We ran r2SCAN+rVV10 on one Cl2 molecule in borophosphosilicate glass with three B and two P to 14 Si (modelled as Si28B6P4O75) (at one cell's bottleneck, in a ring of 7 Si, 3 B, 1 P and 11 O atoms, centred 1.73 Å from the nearest atom of the undisturbed glass, closest contact Cl to B 2.62 Å) (remark: the glass is a bond-switching model; bonds of the glass change) and found that its distance covered in the barrier-crossing hop is 1.8 angstrom, its maximum net host-atom displacement Δr_max for the jump is 1.5 angstrom, its ΔE‡ for that one hop from the shallower to the deeper site (coarser settings) is 0.31 eV and its hopping barrier for that one jump from its deeper minimum, using coarser settings is 1.02 eV.